DFT results

Calculations on the reaction of the OH⁻ anion with MoO2(OH)–OMoO2OH (model compound for MoO3) that cleaves the Mo–O linkage in water (extra explicit H2O: 2, etchant: 1 mol/L, reaction type: hydrolysis) with ωB97M-V/C-PCM//B3LYP-D4 (remark: this method missed its lab check; includes the metal's uptake of water; the metal may hold too few waters; forms with a further bridge, which can be much lower, were left out) yield a ΔG of the reactant complex vs. separated reactants (25 °C) of -123.7 kJ mol⁻¹, a relative Gibbs free energy of the Mo–O cleavage TS at 25 °C (separated reactants = 0) of -109.0 kJ mol⁻¹ and a relative Gibbs energy of the post-reaction complex (25 °C, separated reactants as zero) of -112.8 kJ mol⁻¹. With r2SCAN, we obtain for a nearest-neighbor S_N–F_i pair in alpha-GaN (charge 0, Cs symmetry, local vibrational mode: the 7th highest of 7, mostly of atoms other than the defect's F, in a phonon gap) (remark: its lab check passed, but had no case like this) a harmonic frequency shift Δω for ³⁴S substituting for one ³²S at a distance of 2.35 Å from the defect's fluorine of -7.6 cm⁻¹. Calculations on the aqueous reaction Si(NH2)(OH)2-NH2 + HF + H3PO4 (Si–N cleavage, silicon nitride cluster model) (1 M pre-complexed etchant, +3 explicit H2O, associative route) with PBE0-D3(BJ)/SMD//B3LYP-D4 (remark: this method missed its lab check; ωB97M-V's Si-N barriers are far below those from measured etch rates) yield an effective activation Gibbs energy at 25 °C (maximum rise above the lowest preceding minimum, reactants included) of 59.8 kJ mol⁻¹ and a lg(k/s⁻¹) per bond from Eyring theory at 25 °C and c(preassociated etchant) = 1 mol/L of 2.3. With r2SCAN, we obtain for CdSe (P63mc) (hexagonal wurtzite, tensile loading parallel to [0001], cell otherwise free to deform) a lateral strain in the [2-1-10] direction at 15% elongation of -3.4 %, a lateral strain in the [2-1-10] direction at 16.5% elongation of -3.3 %, a lateral strain in the [2-1-10] direction at 17.5% elongation of -3.3 %, a lateral strain in the [2-1-10] direction at 18.1% elongation of -3.1 %, a lateral strain in the [2-1-10] direction at 18.8% elongation of -3.0 % and a lateral strain in the [2-1-10] direction at 20% elongation of -2.6 %. With HSE06, we obtain for Mn on Sn's site in rutile SnO2 (P42/mnm) (charge +1, spin 2, about C2v symmetry, nucleus: Sn with 6 O at 2.05 to 2.11 Å, 3.7 Å from the atom with the most spin, mean of 4 alike) (remark: the isotropic part lacks core polarization) a tin-119 hyperfine tensor eigenvalue with the smallest absolute value of -12.4 MHz, a principal ¹¹⁹Sn hyperfine coupling constant of intermediate magnitude of -12.6 MHz and a principal ¹¹⁹Sn hyperfine coupling constant of largest magnitude of -14.4 MHz. Calculations on polar o-HfO2 co-doped on the cation sublattice with Ba (3.12%) and Mo (3.12%) (zero pressure, one Hf30BaMoO64 SQS) with r²SCAN+rVV10 yield an average Born effective charge of Ba of 2.95 e, an average Born effective charge of Hf of 5.23 e, an average Born effective charge of Mo of 6.27 e and an average Born effective charge of O of -2.60 e. With rev-vdW-DF2 on r²SCAN+rVV10 geometries, we obtain for single Sr atom on free-standing monolayer 1H-WS2 with a V_WS3 vacancy complex (one W and three neighbouring S, cut from the upper face) (remark: not checked against measurements; leaving the opening costs more) a penetration barrier from above, relative to the landing site of 1.91 eV and a ΔE‡ for upward passage through the sheet, relative to the landing site on the lower face of 1.98 eV. Calculations on Fe on La's site in hexagonal La2O3 (P-3m1) (charge +1, spin 3, about Cs symmetry, nucleus: Fe with 4 O at 1.90 to 1.92 Å, part of the defect and with the most spin) with HSE06 (remark: transition-metal guests' couplings missed their lab check; the orbital term is left out, and may be large) yield an isotropic ⁵⁷Fe hyperfine coupling constant A_iso of -13.8 MHz and an anisotropic ⁵⁷Fe hyperfine coupling constant b (A∥ = a + 2b) of -0.01 MHz.